DFT results

formula  case  method  remark  adsorption energy penalty vs. the clean surface (positive = weaker binding) [eV]
COOH adsorbed on Ru(10-15) precovered with 1.8 PhEt per nm²  1.69 nm² cell, PhEt: ethylbenzene  RPBE//rev-vdW-DF2  the same calculation in rev-vdW-DF2 missed its lab check on clean surfaces; the clean surface's cell may differ in width  -0.14